First-principles data

Calculations on SiTi2 (space group R-3m, no. 166) with LDA yield a theoretical band-gap energy of 0.0 eV. With PBE, we obtain for AlO4Ta (space group Pc, no. 7) a theoretical band-gap energy of 3.3 eV. Calculations on AlCa2O6Ta (space group P4/mmm, no. 123) with PBE yield a theoretical band-gap energy of 1.7 eV. Calculations on CNNbTa (space group P-6, no. 174) (+1% uniaxial deformation along [0001]) with r²SCAN yield a theoretical band-gap energy of 0.0 eV.